Q: What does r²SCAN-D4//ωB97X-D3(BJ) give for the gas-phase dissociative electron attachment e⁻ + GeMe3(NMe2) → GeMe2(NMe2) + CH3⁻ (remark: not checked against measurements)?
A: The thermochemical threshold at 0 K is 3.09 eV.

Task: estimate the ωB97M-V//ωB97X-D3(BJ) result for the gas-phase electron-impact dissociative ionization NiH₂ + e⁻ → H⁺ + NiH + 2e⁻ (remark: not checked against measurements; a ground state's spin is unsure).
Answer: thermochemical threshold at 0 K 15.41 eV

Task: estimate the ωB97M-V//ωB97X-D3(BJ) result for the gas-phase dissociative ionization e⁻ + SbHF2 → SbF2 + H⁺ + 2 e⁻ (remark: not checked against measurements).
Answer: thermochemical threshold at 0 K 16.12 eV

Q: What does PBE0-D3(BJ)//ωB97X-D3(BJ) give for the H₂O⁺ + InH₂ + 2e⁻ fragmentation channel of gas-phase InH₂(OH₂) under electron impact (remark: not checked against measurements)?
A: The thermochemical threshold at 0 K is 12.74 eV.

Task: estimate the PBE0-D3(BJ)//ωB97X-D3(BJ) result for the gas-phase dissociative electron attachment e⁻ + SiCl2(OEt) → SiCl2⁻ + OEt (remark: not checked against measurements; a structure keeps a stray imaginary mode).
Answer: thermochemical threshold at 0 K 1.69 eV

Q: What does ωB97M-V//ωB97X-D3(BJ) give for the gas-phase ion-pair dissociation e⁻ + PO₂I → POI⁺ + O⁻ + e⁻ (remark: not checked against measurements)?
A: The thermochemical threshold at 0 K is 13.04 eV.

Task: estimate the ωB97M-V//ωB97X-D3(BJ) result for the gas-phase electron-impact dissociative ionization RuOI₂ + e⁻ → O⁺ + RuI₂ + 2e⁻ (remark: not checked against measurements; a ground state's spin is unsure).
Answer: thermochemical threshold at 0 K 17.97 eV

Task: estimate the B2GP-PLYP-D3(BJ)//ωB97X-D3(BJ) result for the gas-phase dissociative ionization e⁻ + TiF2(NMe2)2 → TiF2(NMe2) + NMe2⁺ + 2 e⁻ (remark: not checked against measurements; a ground state's spin is unsure; the ion is taken intact, though it has a lower isomer).
Answer: thermochemical threshold at 0 K 12.14 eV

Q: What does r²SCAN-D4//ωB97X-D3(BJ) give for the gas-phase dissociative electron attachment e⁻ + Si(CF3)F2 → Si(CF3)F⁻ + F (remark: not checked against measurements)?
A: The thermochemical threshold at 0 K is 3.71 eV.

Task: estimate the B2GP-PLYP-D3(BJ)//ωB97X-D3(BJ) result for the gas-phase ion-pair dissociation e⁻ + WO₂F₂ → WOF₂⁺ + O⁻ + e⁻ (remark: not checked against measurements).
Answer: thermochemical threshold at 0 K 15.03 eV

Task: estimate the r²SCAN-D4//ωB97X-D3(BJ) result for the gas-phase dissociative electron attachment e⁻ + SiMe3 → SiMe2⁻ + CH3 (remark: not checked against measurements).
Answer: thermochemical threshold at 0 K 2.14 eV

Task: estimate the ωB97M-V//ωB97X-D3(BJ) result for the TaCl₃ + H⁻ channel of DEA to gaseous TaHCl₃ (remark: not checked against measurements; a ground state's spin is unsure; spin-contaminated).
Answer: thermochemical threshold at 0 K 2.02 eV

Q: What does B2GP-PLYP-D3(BJ)//ωB97X-D3(BJ) give for the gas-phase dissociative electron attachment e⁻ + i-C3F7 → CF3CF + CF3⁻ (parent molecule: heptafluoroisopropyl radical) (remark: not checked against measurements)?
A: The thermochemical threshold at 0 K is 2.09 eV.

Task: estimate the B2GP-PLYP-D3(BJ)//ωB97X-D3(BJ) result for dissociative electron capture by gaseous RhClBr to give RhBr⁻ and atomic chlorine (remark: not checked against measurements).
Answer: thermochemical threshold at 0 K 1.23 eV

Q: What does ωB97M-V//ωB97X-D3(BJ) give for the gas-phase dissociative ionization e⁻ + cyclopentanone → C5H7O (SMILES O=C1[CH]CCC1) + H⁺ + 2 e⁻?
A: The thermochemical threshold at 0 K is 17.31 eV.

Task: estimate the ωB97M-V//ωB97X-D3(BJ) result for fragmentation of a free OF molecule into the O⁻ anion and atomic fluorine upon electron capture (remark: not checked against measurements).
Answer: thermochemical threshold at 0 K 0.82 eV

Task: estimate the CCSD(T)//ωB97X-D3(BJ) result for the WHCl₂ + H⁻ channel of DEA to gaseous WH₂Cl₂ (remark: not checked against measurements).
Answer: thermochemical threshold at 0 K 2.14 eV

Q: What does PBE0-D3(BJ)//ωB97X-D3(BJ) give for the gas-phase electron-impact dissociative ionization CH₂FCl + e⁻ → Cl⁺ + CH₂F + 2e⁻?
A: The thermochemical threshold at 0 K is 16.54 eV.

Q: What does PBE0-D3(BJ)//ωB97X-D3(BJ) give for the gas-phase dissociative ionization e⁻ + Fe(CO)3(NMe3) → Fe(CO)2(NMe3) + CO⁺ + 2 e⁻ (remark: not checked against measurements)?
A: The thermochemical threshold at 0 K is 15.58 eV.

Task: estimate the r²SCAN-D4//ωB97X-D3(BJ) result for the gas-phase ion-pair formation e⁻ + BMe2(OiPr) → BMe2⁺ + OiPr⁻ + e⁻ (remark: not checked against measurements).
Answer: thermochemical threshold at 0 K 9.98 eV

Task: estimate the CCSD(T)//ωB97X-D3(BJ) result for the gas-phase ion-pair formation e⁻ + CFCl2I → CFClI⁺ + Cl⁻ + e⁻ (remark: not checked against measurements).
Answer: thermochemical threshold at 0 K 7.50 eV

Task: estimate the r²SCAN-D4//ωB97X-D3(BJ) result for the reaction HCS(g) + e⁻ → CH⁺(g) + S(g) + 2e⁻ (remark: not checked against measurements).
Answer: thermochemical threshold at 0 K 17.24 eV

Q: What does PBE0-D3(BJ)//ωB97X-D3(BJ) give for the gas-phase dissociative electron attachment e⁻ + Ga(allyl)Me2 → GaMe2 + allyl⁻ (remark: not checked against measurements)?
A: The thermochemical threshold at 0 K is 2.04 eV.

Q: What does PBE0-D3(BJ)//ωB97X-D3(BJ) give for the gas-phase dissociative ionization e⁻ + COF2 → CF2 + O⁺ + 2 e⁻ (remark: not checked against measurements)?
A: The thermochemical threshold at 0 K is 20.73 eV.

Q: What does PBE0-D3(BJ)//ωB97X-D3(BJ) give for the gas-phase dissociative ionization e⁻ + SiH2ClI → SiH2I + Cl⁺ + 2 e⁻ (remark: not checked against measurements)?
A: The thermochemical threshold at 0 K is 17.46 eV.

Q: What does CCSD(T)//ωB97X-D3(BJ) give for the reaction CCl₂I₂(g) + e⁻ → CClI₂⁺(g) + Cl(g) + 2e⁻?
A: The thermochemical threshold at 0 K is 10.42 eV.

Q: What does CCSD(T)//ωB97X-D3(BJ) give for the gas-phase ion-pair formation e⁻ + Me2S2 → CH3SS⁻ + CH3⁺ + e⁻ (parent molecule: dimethyl disulfide) (remark: not checked against measurements)?
A: The thermochemical threshold at 0 K is 10.53 eV.

Q: What does B2GP-PLYP-D3(BJ)//ωB97X-D3(BJ) give for the fragmentation of gaseous SiF(NH₂) into SiF and NH₂⁻ upon electron capture (remark: not checked against measurements)?
A: The thermochemical threshold at 0 K is 3.93 eV.

Q: What does PBE0-D3(BJ)//ωB97X-D3(BJ) give for the gas-phase ion-pair formation e⁻ + SnCl3(StBu) → SnCl2(StBu)⁺ + Cl⁻ + e⁻ (remark: not checked against measurements)?
A: The thermochemical threshold at 0 K is 7.57 eV.

Task: estimate the B2GP-PLYP-D3(BJ)//ωB97X-D3(BJ) result for the gas-phase dissociative electron attachment e⁻ + GeCl3(NMe2) → GeCl3⁻ + NMe2 (remark: not checked against measurements).
Answer: thermochemical threshold at 0 K -0.66 eV

Q: What does B2GP-PLYP-D3(BJ)//ωB97X-D3(BJ) give for the gas-phase dissociative electron attachment e⁻ + SiH3(iPr) → SiH2(iPr)⁻ + H (remark: not checked against measurements)?
A: The thermochemical threshold at 0 K is 2.71 eV.

Q: What does r²SCAN-D4//ωB97X-D3(BJ) give for the reaction InH₂(NiPr₂)(g) + e⁻ → InH(NiPr₂)⁺(g) + H(g) + 2e⁻ (remark: not checked against measurements)?
A: The thermochemical threshold at 0 K is 8.76 eV.